{"compound": "ordered InP0.375As0.625", "space_group": "P3m1, no. 156", "system": "neutral V_As (site 4 of 5), 48-site supercell", "method": "OFR2", "remark": "doubtful", "net spin moment of the cell [μB]": 0.332, "largest spin moment on one atom [μB]": 0.037}
{"compound": "CaNi4O8", "space_group": "R-3m, no. 166", "system": "P_O (site 2 of 2), doped with 12.5% phosphorus", "method": "HSE06", "net spin moment of the cell [μB]": 1}
{"compound": "CdS", "space_group": "R3m, no. 160", "system": "Bi_S (site 3 of 3), 1-in-12 replacement", "method": "LDA", "remark": "doubtful: the moment doesn't fit the electron count, so bands are partly filled on this k-mesh", "net spin moment of the cell [μB]": 0.592, "largest spin moment on one atom [μB]": 0.120}
{"compound": "BaBiCuTe3", "space_group": "P-1, no. 2", "system": "Ti_Bi, 1-in-6 replacement", "method": "PBEsol", "net spin moment of the cell [μB]": 1, "largest spin moment on one atom [μB]": 0.838}